{"compound": "silica", "space_group": "Cc, No. 9", "system": "under +1.5% shear between [010] and [001]", "method": "DFT-PBEsol", "calculated energy gap [eV]": 5.60, "lab value": "unstrained SiO2 (phase not stated): band gap 9.0 eV (300 K)"}
{"compound": "ordered Hf₀.₅Zr₀.₅I₂Cl", "space_group": "C2, No. 5", "method": "OFR2", "calculated energy gap [eV]": 0.00}
{"compound": "TiNb₃S₈", "space_group": "P3̄m1, No. 164", "system": "(0001) biaxial strain, ε_∥ = -3%, ε_⊥ = 0", "method": "HSE06+D3(BJ)", "calculated energy gap [eV]": 0.00}
{"compound": "Cs₂NaNF₆", "space_group": "Fm3̄m, No. 225", "system": "at p = 3 GPa", "method": "DFT-HSE06", "calculated energy gap [eV]": 4.25}
{"compound": "BiNbO4", "space_group": "C2/c", "system": "+0.75% biaxial strain in the (010) plane", "method": "DFT-HSE06", "calculated energy gap [eV]": 3.82, "lab value": "unstrained BiNbO4 (phase not stated): band gap 3.5 eV"}
{"compound": "C₂₂H₁₄N₂", "space_group": "P2₁/c, No. 14", "method": "HSE06+D3(BJ)", "calculated energy gap [eV]": 2.87}
{"compound": "Sc₃Ni₄Zn₂", "space_group": "C2/m, No. 12", "method": "DFT (LDA)", "calculated energy gap [eV]": 0.00}
{"compound": "In₂ZrCl₆", "space_group": "P3̄1m, No. 162", "system": "at p = 3 GPa", "method": "DFT-HSE06", "calculated energy gap [eV]": 2.26}
{"compound": "TiNi₂Pt", "space_group": "P4/mmm, No. 123", "method": "DFT (LDA)", "calculated energy gap [eV]": 0.00}
{"compound": "Ta₇Ni", "space_group": "Pm3̄, No. 200", "method": "DFT-r2SCAN", "calculated energy gap [eV]": 0.00}
{"compound": "Cu₄As₆N₁₂O", "space_group": "I4̄3m, No. 217", "method": "DFT (LDA)", "calculated energy gap [eV]": 0.00}
{"compound": "HfZr3TiO10", "space_group": "R3m", "method": "DFT-HSE06", "calculated energy gap [eV]": 3.59}
{"compound": "tetragonal molybdenum digermanide", "system": "[100] axis strained uniaxially by -1.5%", "method": "vdW-DF-cx", "calculated energy gap [eV]": 0.00, "lab value": "unstrained MoGe2 (phase not stated): band gap 0 eV (metallic, no gap)"}
{"compound": "Ta₂Ir₅Co", "space_group": "Amm2, No. 38", "system": "biaxial ε_∥ = +1%, (001) plane", "method": "r2SCAN-L", "calculated energy gap [eV]": 0.00}
{"compound": "K2NaLaF6", "space_group": "I4/m", "system": "-1.5% biaxial strain in the (001) plane", "method": "DFT-HSE06", "calculated energy gap [eV]": 8.22}
{"compound": "W₄CuAgGa₂", "space_group": "Pm, No. 6", "system": "biaxial ε_∥ = +3%, (001) plane", "method": "DFT-HSE06", "calculated energy gap [eV]": 0.00}
{"compound": "ordered Al₀.₅Ga₀.₅", "space_group": "R3̄m, No. 166", "system": "biaxial ε_∥ = -0.5%, (0001) plane", "method": "AM05", "calculated energy gap [eV]": 0.00}
{"compound": "Ca₂RuNbO₆", "space_group": "C2/m, No. 12", "method": "DFT-PBEsol", "calculated energy gap [eV]": 0.00}
{"compound": "MgCdSe2", "space_group": "Amm2", "method": "DFT-r2SCAN", "calculated energy gap [eV]": 1.91}
{"compound": "Ag₃Mn₃VS₈", "space_group": "R3̄m, No. 166", "system": "biaxial ε_∥ = +1.5%, (0001) plane", "method": "DFT-HSE06", "calculated energy gap [eV]": 0.00}
{"compound": "RuGaF6", "space_group": "R-3", "method": "DFT-HSE06", "calculated energy gap [eV]": 2.79}
{"compound": "copper metavanadate", "space_group": "P1̄, No. 2", "system": "biaxial ε_∥ = -1.6%, (001) plane", "method": "DFT-HSE06", "calculated energy gap [eV]": 3.50}
{"compound": "molybdenum tetrachloride", "space_group": "C2/m, No. 12", "method": "DFT-HSE06", "remark": "doubtful: the cells may be in different spin or electronic states, so their differences needn't come from the stated change", "calculated energy gap [eV]": 1.00}
{"compound": "Ru6Sn5P", "space_group": "Immm", "method": "MS-PBEl", "calculated energy gap [eV]": 0.00}
{"compound": "La₃Cd₂Sn₄", "space_group": "C2/m, No. 12", "method": "HSEsol+SOC", "calculated energy gap [eV]": 0.00}
{"compound": "Na₂Ba₂UO₂S₄", "space_group": "P1̄, No. 2", "system": "biaxial ε_∥ = +3%, (001) plane", "method": "EV93", "calculated energy gap [eV]": 1.42}
{"compound": "GaAl₂Se₃", "space_group": "C2/m, No. 12", "method": "HSE06+D3", "calculated energy gap [eV]": 2.55}
{"compound": "C2H6N4Se2", "space_group": "P21/c", "system": "+1.5% biaxial strain in the (001) plane, other dimensions held", "method": "HSE06+D3(BJ)", "calculated energy gap [eV]": 2.15}
{"compound": "SrSbS₄", "space_group": "P1̄, No. 2", "method": "DFT-r2SCAN", "calculated energy gap [eV]": 1.15}
{"compound": "Zr₃Pt₂NiGe₃", "space_group": "P3m1, No. 156", "system": "biaxial ε_∥ = +0.5%, (112̄0) plane", "method": "DSH+SOC", "calculated energy gap [eV]": 0.81}
{"compound": "BaIrRhP₂", "space_group": "I4̄m2, No. 119", "method": "DFT-HSE06", "calculated energy gap [eV]": 0.00}
{"compound": "PbGe2F6", "space_group": "C2/m", "method": "HSE03", "calculated energy gap [eV]": 4.09}